formula; case; functional; remark; activation energy of the defect's diffusivity (charge +1, 100 to 400 °C) [eV]; log10 of the diffusivity's Arrhenius prefactor in cm²/s (charge +1, 100 to 400 °C)
interstitial H in a-InGaZnO4 at a reduced density of 5.53 g/cm³; simulation cell of 168 atoms, sample ID 2; HISS + transition-state theory with r²SCAN prefactors; "a learned potential made the glass; the activation energy is too high, to judge by measurements"; 1.36; -1.1